tetragonal SrLiTeF (P4/nmm, #129) by HSE06 → lattice constant a 4.309 Å, lattice constant c 9.537 Å, volumetric mass density 4.522 g/cm³, nearest-neighbor distance averaged over all atoms 2.641 Å, average distance d<sub>avg</sub> from Li to the 8 nearest atoms 2.901 Å
tetragonal ordered Sn<sub>0.8</sub>Ge<sub>0.2</sub>Se (I4, #79) by PBEsol → lattice constant a 9.304 Å, lattice constant c 5.915 Å, volumetric mass density 6.112 g/cm³, nearest-neighbor distance averaged over all atoms 2.816 Å, shortest interatomic distance 2.623 Å
rhombohedral Mn<sub>2</sub>FeTaO<sub>6</sub> (R3, #146), chromium substitutional on manganese (Cr<sub>Mn</sub>) (site 1 of 2), substituted fraction x = 1/8 by r²SCAN → lattice constant a 5.213 Å, lattice constant c 14.02 Å, average bond length at the dopant site (6 nearest neighbors) 2.011 Å, per-atom volume change ΔV/V<sub>0</sub> -0.295 %
monoclinic ordered Y<sub>3</sub>Sc<sub>0.5</sub>In<sub>0.5</sub>N<sub>4</sub> (P2/m, #10) by r²SCAN → lattice constant a 5.928 Å, b 3.416 Å, lattice constant c 11.24 Å, lattice parameter β (conventional cell) 99.86 degrees